Task: estimate the RPBE//rev-vdW-DF2 result for the surface step Ru(CH3)F4* + H* ⟶ RuF4* + CH4* on RuAl(100) terminated by Al (remark: the saddle is only one stage's, and another may be higher; a much lower path may exist; DFT didn't follow the whole path).
Answer: E_act vs. separately adsorbed reactants 1.46 eV

Q: What does RPBE//rev-vdW-DF2 give for the surface step Ru(CH2CHCH2)2* + H* → Ru(CH2CHCH2)* + CH3CHCH2* on the (0001) face of ruthenium (remark: the barrier may be far too high, as the path may not begin at the reactant's lowest pose)?
A: The E_act vs. separately adsorbed reactants is 1.12 eV.

Task: estimate the r²SCAN+rVV10//rev-vdW-DF2 result for the reaction of adsorbed Si3H8 with adsorbed I to form adsorbed SiH3SiH2SiH2 and adsorbed HI on the Si-terminated (112) surface of MoSi2 in the tetragonal structure (remark: the same calculation in rev-vdW-DF2 missed its lab check).
Answer: E_act vs. separately adsorbed reactants 1.19 eV

Task: estimate the RPBE//rev-vdW-DF2 result for the reaction Rh(C2H4)2(Cp)* + H* → Rh(C2H4)2* + CpH* on Rh(111) precovered with 5.1 H per nm² (1.57 nm² cell) (remark: the barrier may be too low, as DFT didn't follow the whole path; DFT didn't follow the whole path).
Answer: E_act vs. separately adsorbed reactants 0.87 eV